Computed values

Task: estimate the vdW-DF-cx result for the neutral V_La defect in lanthanum gallium selenide LaGaSe₂ [Pmc2₁] (32-atom host supercell).
Answer: calculated largest spacing between adjacent energy levels near the Fermi level 0.466 eV and calculated E_LUMO − E_HOMO 0.000 eV

Q: What does SOGGA give for the calcium gadolinium oxide CaGd₂O₄ [Fd3̄m]?
A: The calculated largest spacing between adjacent energy levels near the Fermi level is 3.307 eV and the calculated E_LUMO − E_HOMO is 3.307 eV.